Within rev-vdW-DF2, GaEt3 adsorbed on bare Mo(110) (molecular adsorption, coverage 0.89 nm⁻²) (remark: the same calculation in r2SCAN+rVV10 missed its lab check; at best metastable, as a reacted form is lower in r2SCAN+rVV10) is found to have a binding energy to the surface (negative if bound) of -2.08 eV.

Within rev-vdW-DF2//r2SCAN+rVV10, NH2 adsorbed on bare monoclinic HfO2(001) (coverage 0.95 per nm², intact) (remark: not checked against measurements; the surface is metastable, as it has a lower form) is found to have a binding energy to the surface (negative if bound) of -1.83 eV.

Within rev-vdW-DF2, benzotriazole adsorbed on TiN(111), with a full layer of O in the places of the next N (molecular adsorption, coverage 1.08 nm⁻²) (remark: not checked against measurements; an idealized termination; a bond of the surface opens) is found to have a binding energy to the surface (negative if bound) of -0.75 eV.

Within r2SCAN+rVV10, CoCp2 adsorbed on hydroxylated α-Al2O3(0001), with 15.3 bridging OH per nm² (molecular adsorption, coverage 0.73 nm⁻²) (remark: not checked against measurements) is found to have a binding energy to the surface (negative if bound) of -0.75 eV.